DFT results

## NiAs-type CrTe in P63/mmc, (11-20) surface, 4.1 Å film
DFT (PBE) results
density of states within about 0.4 eV of the Fermi level: 0.704 states/eV per atom
spin polarisation near the Fermi level: 84.18 %
largest spin moment on one atom: 3.470 μB

## MoSSe in P-6m2, V(Mo)^× (next to 6 Se), 24-atom simulation cell, +0.8% equibiaxial strain parallel to (0001)
PBE+D3(BJ) results
mean outward shift of the defect site's first shell of neighbours: -0.084 Å
largest shift of a host atom: 0.085 Å

## GeMoSi3W in Amm2, (010) surface plane, 6.9 Å slab
DFT (r2SCAN) results
work function: 4.28 eV

## willemite-II trisilicon tetranitride, V(N)^×, 28-atom host supercell
DFT (PBE) results
net spin moment of the cell: 0.999 μB
largest spin moment on one atom: 0.095 μB

## HSi3Sn, 2D sheet, Cl substituted for the outermost H atoms
DFT (PBEsol) results
ionization energy: 5.81 eV

## MgZn4O5 in R3m, neutral O vacancy (site 2 of 5), 30-atom cell
DFT (PBE) results
mean outward shift of the defect site's first shell of neighbours: -0.059 Å
largest shift of a host atom: 0.275 Å

## TiW in Cmmm, (010) surface, 11.3 Å film
DFT (PBE) results
remark: doubtful: it includes the strain energy of another functional's geometry
surface energy: 2.42 J/m2

## wakefieldite (yttrium vanadate), (110) surface plane, 5.0 Å slab
DFT (PBEsol) results
mean distance to the nearest neighbour: 1.797 Å
distance between the film's outermost nuclei: 4.494 Å
shortest distance between two atoms: 1.689 Å

## NiPt3Si4 in P21/m, (010) surface plane, 8.8 Å slab
SevenNet-0 (machine-learned potential) results
surface energy: 0.94 J/m2

## Al3CuIr2Ru2 in I-4m2, Ge(Al) (site 2 of 2), x_Ge = 16.7%
TPSS results
remark: doubtful
density of states within about 0.4 eV of the Fermi level: 0.653 states/eV per atom

## Ag in R-3m
SCC-DFTB (tight binding) results
density of states within about 0.2 eV of the Fermi level: 0.343 states/eV per atom
mean Fermi velocity: 11.26 10⁵ m/s

## BaCa in Pm-3m, (110) surface plane, 13.1 Å slab
WC results
surface energy: 0.60 J/m2

## In2N5Sc2Y in R3m
PET-OMat-S (machine-learned potential) results
shear modulus (Hill average): 94.92 GPa
Young's modulus (Hill average): 240.0 GPa
elastic constant C11: 332.0 GPa
elastic constant C12: 106.1 GPa
elastic constant C13: 84.05 GPa
elastic constant C33: 317.3 GPa

## delta-titanium(III) nitride, (110) surface plane, 13.5 Å slab
DFT (PBE) results
mean distance to the nearest neighbour: 2.070 Å
distance between the film's outermost nuclei: 11.95 Å
shortest distance between two atoms: 1.986 Å

## ZnSiN2 in P3m1
PET-OMat-S (machine-learned potential) results
bulk modulus: 162 GPa

## Cd2Hg2ZnS5 in Imm2
revPBE+D3 results
energy of formation: -0.56 eV/atom